r²SCAN predicts that antipolar orthorhombic (Pbca) ZrO2 with Ce on 6.25% of the cation sites (clamped to the polar phase's (001) plane at -1% biaxial strain, in its own lowest orientation, one quasi-random Zr30Ce2O64 cell) (remark: not checked against measurements) has a shortest pseudocubic lattice parameter of 5.047 Å, an intermediate edge length of the pseudocubic cell of 5.147 Å and a longest edge of the pseudocubic cell of 5.252 Å. LAK on r2SCAN geometries predicts that an O atom (neighbours Ga at 1.82 Å (which has 4 O), Ga at 1.88 Å (4 O), Zn at 1.99 Å (4 O); H at 2.27 Å; 2.27 Å from the defect) at interstitial H (charge -1; as H on metal; nearest metals Ga at 1.6 Å, Ga at 1.7 Å, Ga at 2.9 Å, Ga at 3.1 Å and Ga at 3.2 Å) in non-crystalline In–Ga–Zn oxide with [In]:[Ga]:[Zn] = 1:4:1 (remark: such values missed their lab check; a learned potential made the glass; usually not the lowest form at this charge; the sign means little, as η is near 1) has a ¹⁷O quadrupolar coupling constant C_Q of -4.97 MHz and a quadrupole asymmetry parameter η of 0.97. PBE0-D3(BJ)//ωB97X-D3(BJ) predicts that the gas-phase dissociative ionization e⁻ + LaBr2 → LaBr + Br⁺ + 2 e⁻ (remark: not checked against measurements; a ground state's spin is unsure) has a thermochemical onset at 0 K of 16.32 eV. rev-vdW-DF2//r2SCAN+rVV10 predicts that the reaction MeSH → SMe* + H* (by S-H scission, with the H going to the surface's N; MeSH = methanethiol) on clean TiN(100) (surface cell area 1.16 nm²) (remark: r2SCAN+rVV10 missed its lab check on barriers) has an activation energy from the adsorbed state of 0.33 eV and a transition-state energy relative to the separated reactants of -0.39 eV. r²SCAN predicts that an O vacancy in amorphous In-Ga oxide (In:Ga = 1:1) (mean over sites, Fermi level at the conduction band minimum, against ½O2) (remark: a learned potential made the glass; not checked against measurements) has a defect formation energy, q = +2 of 2.88 eV. r²SCAN predicts that N at the Ir Σ11 (113) symmetric tilt GB with [1-10] tilt axis (fcc) (Γ = 1/0.86 atoms/nm²) (remark: only its sign was checked against measurements) has a free-surface minus interface segregation energy per solute atom (Rice-Wang, negative = embrittling), with the most stable site on either fracture surface of -2.89 eV and a Δ(2γ_int), solute at its most stable site on either fracture surface of -0.54 J m-2. RPBE//r2SCAN+rVV10 gives the reaction SiMe3(NMe2) → SiMe3* + NMe2* (SiMe3(NMe2) = (dimethylamino)trimethylsilane) on bare tetragonal W2N(001), of the β-Mo2N type (surface cell area 1.46 nm²) (remark: not checked against measurements; its electronic state is in doubt; the slab has a lower form) a reaction energy from the separated reactants to the adsorbed products of 0.68 eV. LAK + Boltzmann transport with a constant mean free path predicts that Heusler LuPd2In in Fm-3m (r2SCAN structure) (remark: the same calculation in r2SCAN missed its lab check; the mean Hall coefficient's sign depends on the scattering that is assumed) has an ordinary RH at 295 K (low-field limit, negative if electron-like) of 0.864 ×10⁻¹⁰ m³/C. r²SCAN gives an O atom (bonded to 3 In; 1.71 Å from the defect) at interstitial H (charge +1; as a hydroxyl; nearest metals In at 2.6 Å, In at 2.7 Å, In at 2.8 Å, In at 2.9 Å and In at 3.1 Å) in amorphous In2O3 (remark: not checked against measurements; a learned potential made the glass; without the cell's charged background, about 0.2 eV higher per unit of positive charge; with the core hole its sign may differ) an initial-state contribution to the O 1s binding energy shift from the average over O atoms in the defect-free film of 0.27 eV and an initial-state O 1s core-level binding energy shift relative to the same atom in the defect-free structure of 0.46 eV. HSE06 (partly with r2SCAN force constants) + T-matrix and Boltzmann transport gives interstitial Al in cubic BAs in F-43m (charge +1, no free-carrier scattering, 1e20 defects/cm³) (remark: the same calculation in r2SCAN missed its lab check on dopants that give free carriers; rough, as its electronic state depends on the k-points; the force constants are rough) a lattice thermal conductivity κL at 200 K of 196 W/(m K), a lattice thermal conductivity κL at 400 K of 107 W/(m K) and a lattice thermal conductivity κL at 600 K of 83.0 W/(m K). PBE0-D3(BJ)/SMD//B3LYP-D4 gives the wet chemical oxidation of the Ge-Si bond in SiGe (cluster model Ge(OH)2F-SiH3) by aqueous H2O2 (multistep oxidation in 1 M etchant with 3 extra explicit solvent waters) (remark: this method missed its lab check) a Gibbs free energy change from the separated reactants to the product complex at 25 °C of -404.7 kJ mol⁻¹. transition-state theory on r2SCAN+rVV10 predicts that the reaction [C2H2N3]* + Hf(NMe2)4 → NMe2* + [C2H2N3]Hf(NMe2)3 (Hf(NMe2)4 = tetrakis(dimethylamido)hafnium) at a full inhibitor layer of 1,2,4-triazole (bound by triazole + OH* → C2H2N3* + H2O; 3.4 per nm²) on amorphous SiO2 with 4.1 OH per nm² (1.45 nm² cell, gas at 10 Pa) (remark: not checked against measurements; from a constrained structure, not a true saddle; one patch of a glass that a learned potential made; the slab has a lower form; with estimated vibrations) has a log10 of the net rate per site in s⁻¹ at 150 °C, ignoring competing reactions of -2.5, a log10 of the net rate per site in s⁻¹ at 250 °C, ignoring competing reactions of -2.9 and a log10 of the net rate per site in s⁻¹ at 350 °C, ignoring competing reactions of -3.2.